Calculated properties

Al2BaTe4(100) (space group I422, no. 97), 16.9 Å film by PET-MAD-S 1.6+D3(BJ) (machine-learned potential) → surface energy σ 0.30 J m-2
W3MoTe8 (space group Pm) by PET-OMAD-S (machine-learned potential) (remark: doubtful: it includes the strain energy of another functional's geometry) → ΔE_f -0.11 eV atom⁻¹